Calculated properties

1. CoSi2(111) with an Si-Co-Si surface trilayer, originally bare, with an adsorbed O density of 8.2 atoms nm⁻², 1.10 nm² slab cell: r2SCAN+rVV10 (remark: a rebuilt layer, which a real surface needn't reach) no. of broken back bonds (whole cell) 15